First-principles data

With r²SCAN+U, we obtain for FeP2O6 (I-42m) a total magnetic moment per atom of 0.00 Bohr magnetons per atom.